DFT results

Crystal & Space group & System & Theory & Remark & Result \\
\hline
InGaZnO4 quenched into the amorphous state at 3 K ps⁻¹ & - & Ga atom (neighbours O at 1.87, 1.90 and 1.92 Å; H at 1.53 Å; nearest metal Ga at 2.96 Å; 1.53 Å from the defect) at an O vacancy holding one H (charge -1; as H on metal; the missing O was bonded to 3 Ga; nearest metals Ga at 1.9 Å, Ga at 2.4 Å, Ga at 2.5 Å, Ga at 2.7 Å and Zn at 3.4 Å) & r2SCAN ΔSCF & not checked against measurements; a learned potential made the glass; it may ionize in a larger cell; metals trap two of the electrons, and in HSE06 such forms are almost never as stable as charge +1; without the cell's charged background, about 0.2 eV higher per unit of positive charge & core-level Ga 2p binding-energy shift (relative to its element's mean in the defect-free film) 0.09 eV \\
bare NiSi(010), in the setting Pnma, whose b is the shortest axis & - & reaction BuSH → C4H9S* + H* (by C-H scission; BuSH = butanethiol), 1.13 nm² cell & r2SCAN+rVV10 & the slab has a lower form & C-H distance at the transition state (a bond that the reaction breaks) 1.61 Å; lower bound on the transition state's imaginary frequency 787 cm-1 \\
tricarbonyl(1,3-cyclohexadiene)ruthenium adsorbed on amorphous SiO2 with 4.1 OH per nm² & - & coverage 0.69 per nm², intact & r2SCAN+rVV10 & this method missed its lab check; one small patch, and a learned potential made the glass; the surface is metastable, as it has a lower form & adsorption energy (negative if bound) -0.96 eV \\
diamond cubic Si & Fd-3m & Zn_Si–O_i, charge -1, spin 1/2, about Cs symmetry, nucleus: Si with 4 Si at 2.36 to 2.37 Å, 3.87 Å from the atom with the most spin, mean of 2 alike & DD-PBE0 on HSE06 geometries & the isotropic part lacks core polarization & isotropic ²⁹Si hyperfine coupling a -20.4 MHz; axial ²⁹Si hyperfine coupling b (A∥ = a + 2b) -3.37 MHz \\
Cu & Fm-3m & Ag_Cu + O_i defect complex, 108-atom host supercell & PBEsol on rescaled r2SCAN geometries & not checked against measurements & binding energy (of the most stable configuration found, positive if they attract) 0.119 eV \\
monoclinic HfO2 & - & P_O center, O site, CN = 3 (Hf), d_avg = 2.08 Å, M = 0 μB (q = +7), 1 μB (q = +6) & hybrid DFT (HSE06) & it has rearranged away from the named sites; one charge is never the lowest (negative U); an unsure charge correction; such values missed their lab check & emission width at 0 K (electron capture at charge +7) 0.41 eV \\
clean TiN(100) & - & reaction MoF6 → MoF6* (between the inhibitors) at a full inhibitor layer of aniline (bound by aniline → C6H6N* + ½ H2; 4.5 per nm²), less one molecule per cell,, surface cell area 1.78 nm² & r2SCAN+rVV10 & not checked against measurements; the adsorbed precursor is ionized, so this holds only at about one per cell; the top may be a constrained point on the way into the layer & activation barrier (from the adsorbed state) 0.02 eV \\
reaction Ir(CH3NC(CH2)NCH3)(CO)2* → Ir(CO)2* + CH3NC(CH2)NCH3* on Si-terminated IrSi(011) (axes b < a < c) & - & - & rev-vdW-DF2 & this method missed its lab check & activation barrier from the adsorbed reactant 0.56 eV \\
cyclo[C(C(C)(CH3))CHCHC(CH)CHCH]* → cyclo[C(C(C)(CH3))CHCHC(C)CHCH]* + H* on Ru(10-11) & - & - & optB88-vdW//rev-vdW-DF2 & the same calculation in rev-vdW-DF2 missed its lab check & activation barrier from the adsorbed reactant 0.70 eV \\
a-In–Ga–Zn–O with cation ratio In:Ga:Zn = 2:1:1 & - & Zn atom (bonded to 4 O at 1.92 to 2.12 Å), non-defective cell, melt-quench realization 5 & DFT (r2SCAN) & such values missed their lab check; a learned potential made the glass & quadrupole coupling C_Q of ⁶⁷Zn -17.5 MHz; field-gradient asymmetry η 0.83 \\
a-In–Ga–Zn–O with cation ratio In:Ga:Zn = 1:3:2 & - & Zn atom (bonded to 4 O; 3.84 Å from the defect) at interstitial H (charge -1; as a hydroxyl; nearest metals Ga at 2.4 Å, Zn at 2.6 Å, In at 3.0 Å, Ga at 3.1 Å and Zn at 3.3 Å) & LAK on r2SCAN geometries & such values missed their lab check; a learned potential made the glass; metals trap two of the electrons, and in HSE06 such forms are almost never as stable as charge +1; includes a lasting rearrangement of the glass & quadrupole coupling C_Q of ⁶⁷Zn 21.4 MHz \\
aqueous cleavage of the Si-O bond of SiH(OSiH3)2-OSiH3 (a cluster model of hydrogen silsesquioxane) by water (helped by H3PO4) & - & 3 extra explicit H2O, [etchant] = 1 M, associative pathway & ωB97M-V/SMD//B3LYP-D4 & this method missed its lab check & Gibbs energy barrier at 25 °C (largest rise from the reactants or any minimum reached first) 81.1 kJ/mol; log10 of the Eyring rate per bond in s⁻¹ (25 °C, 1 mol/L of etchant) -1.4; log10 of the second-order Eyring rate constant per bond in L mol⁻¹ s⁻¹ (25 °C, dilute limit) -1.4 \\
Cl_Si substitutional defect at the coincidence-site-lattice interface of Si-terminated CoSi2(111) and Ti(0001) & - & one solute atom per 0.86 nm², with Ti strained -2.2% and -2.2% to fit a 7:12 surface-cell match at 10.9° rotation & RPBE & not checked against measurements; an idealized interface, with no sites tried inside the Ti; the partner has distorted; the interface was relaxed in a higher electronic state; the solute relaxes over 1 Å off that site & segregation energy from a substitutional site in bulk CoSi2 (negative if bound) (most stable site) -1.96 eV \\
SiH3SiHSiH3 adsorbed on Si-terminated tetragonal MoSi2(112) & - & - & RPBE//rev-vdW-DF2 & the same calculation in rev-vdW-DF2 missed its lab check & formation energy (against SiH4(g) and H2(g)) -0.27 eV \\
CH3C(CH)N adsorbate on the Al/Ni-terminated NiAl(110) facet & - & - & r2SCAN+rVV10//rev-vdW-DF2 & the same calculation in rev-vdW-DF2 missed its lab check & formation energy (against CH4(g), NH3(g) and H2(g)) 3.42 eV \\
transition state of the gas-phase abstraction Rh(acac)(cod) + H → Rh(cyclo[CH2CH2CHCHCH2CHCHCH])(acac) + H2 & - & doublet path; acac: acetylacetonate, cod: 1,5-cyclooctadiene & ωB97X-D3(BJ) & - & C-H distance (breaking bond) 1.28 Å; C-H Mayer bond order (breaking bond) 0.56; H-H distance (forming bond) 1.02 Å; H-H Mayer bond order (forming bond) 0.41 \\
beta-N4Si3 & - & Si_i center, net magnetization 1 μB (q = -3), 0 μB (q = -4), metastable geometry for q = -4 & HISS & an unsure charge correction; such values missed their lab check & emission width at 0 K (hole capture at charge -4) 0.57 eV \\
CF2O* → CFO* + F* on Ir(111) & - & - & harmonic transition-state theory on rev-vdW-DF2 & this method missed its lab check on barriers & log10 of the forward rate constant in s⁻¹ (200 °C) 11.8; log10 of the forward rate constant in s⁻¹ (300 °C) 12.0; log10 of the forward rate constant in s⁻¹ (400 °C) 12.0; log10 of the backward rate constant in s⁻¹ (300 °C, per site at unit coverages) 6.0; log10 of the reaction probability per collision from the gas (300 °C) -1.6 \\
rutile SnO2 & P42/mnm & Cd on Sn's site & hybrid DFT (HSE06) & - & emission width at 300 K (electron capture at charge -1) 0.53 eV \\
the gas-phase ligand exchange SiH(CH3)3 + Zn(C2H5)2 → SiH(CH2CH3)(CH3)2 + Zn(C2H5)(CH3) & - & - & transition-state theory with Eckart tunneling on PBE0-D3(BJ)//ωB97X-D3(BJ) & not checked against measurements & log10 of the rate constant in cm³ molecule⁻¹ s⁻¹ (100 °C, high-pressure limit) -40.9; log10 of the rate constant in cm³ molecule⁻¹ s⁻¹ (200 °C, high-pressure limit) -35.5; log10 of the rate constant in cm³ molecule⁻¹ s⁻¹ (300 °C, high-pressure limit) -32.0; log10 of the rate constant in cm³ molecule⁻¹ s⁻¹ (400 °C, high-pressure limit) -29.5 \\
the reaction Rh(hfac)(CO)2(g) + 1/2 H2(g) + 2 O2(g) → Rh(s) + CF3CHO(g) + CF2O(g) + 2 CO2(g) + 2 CO(g) + HF(g) & - & hfac: hexafluoroacetylacetonate & rev-vdW-DF2 & this method missed its lab check, putting depositions too far uphill & electronic reaction energy -6.76 eV; reaction free energy with each gas at 1 bar (200 °C) -9.53 eV; reaction free energy with each gas at 1 bar (300 °C) -10.08 eV; reaction free energy with each gas at 1 bar (400 °C) -10.63 eV \\
undercoordinated Si atom with three O neighbours near the interface in model 2 of SiO2 on Si(001) & - & 2.6 Å into the amorphous SiO2 from interface 1, total charge 0, reaction: Si-H → bare Si + H on a nearby anion & DFT (r2SCAN) & one path at one site in one model; the same calculation in HSE06 missed its lab check & forward barrier 3.59 eV \\
gas-phase reaction Al(acac)3 + HF → AlF(acac)2 + Hacac & - & acac: acetylacetonato & r2SCAN-D4//PBE0-D3(BJ) & not checked against measurements & reaction enthalpy at 298 K 16.6 kJ/mol \\
the reaction BHF* → BH* + F* on Mo(111) & - & - & r2SCAN+rVV10//rev-vdW-DF2 & not checked against measurements & reaction energy (each species adsorbed separately) -0.30 eV \\